* AuPt6Rh in #123, neutral Au-site vacancy (V_Au), 32-atom cell, from the pure elements: PBEsol formation energy E_f 0.88 eV
* ordered Sr4As0.5P2.5 in #82, neutral P-site vacancy (V_P) (site 2 of 2), 28-atom cell, from the pure elements: PET-MAD-S 1.6 (machine-learned potential) formation energy E_f 0.05 eV
* Ga3As2Sb in #115, neutral Sb antisite on the As site (Sb_As) (site 3 of 3), 24-atom cell, from the pure elements: r²SCAN formation energy E_f 0.58 eV
* RhKRb2Cl6 in #164, neutral Cl-site vacancy (V_Cl), 30-atom cell, from the pure elements: HSE06 formation energy E_f 2.05 eV
* WNb5C2N4 in #44, neutral Nb-site vacancy (V_Nb) (site 3 of 3), 24-atom cell, from the pure elements: HSE06 (remark: doubtful: it includes the strain energy of another functional's geometry) formation energy E_f 5.89 eV
* FeW2Ta3 in #123, neutral W-site vacancy (V_W), 24-atom cell, from the pure elements: r2SCAN+rVV10 formation energy E_f 3.20 eV
* AlInBSb3 in #44, neutral In-site vacancy (V_In), 30-atom cell, from the pure elements: PET-MAD-S 1.6 (machine-learned potential) formation energy E_f 1.08 eV
* RhLa2CaBa in #123, neutral Ba-site vacancy (V_Ba), 30-atom cell, from the pure elements: WC (remark: doubtful: it includes the strain energy of another functional's geometry) formation energy E_f 1.62 eV